Simulation summary

An O atom (bonded to 2 In and 1 Ga; 2.86 Å from the defect) at an O vacancy holding two H (charge 0; as two H on metals; the missing O was bonded to 2 Ga and 1 Zn; nearest metals Ga at 1.9 Å, Zn at 2.1 Å, Ga at 2.2 Å, In at 3.4 Å and Ga at 3.7 Å) in a-InGaZnO4 (low density, 5.24 g/cc) was studied in LAK on r2SCAN geometries (remark: such values missed their lab check; a learned potential made the glass), where its electric quadrupole coupling constant C_Q of the O-17 nucleus equals 4.37 MHz.